Computed values

Crystal; Space group; Functional; Enthalpy of formation [eV per atom]
AgCuTi; P6/mmm, no. 191; r2SCAN; 0.07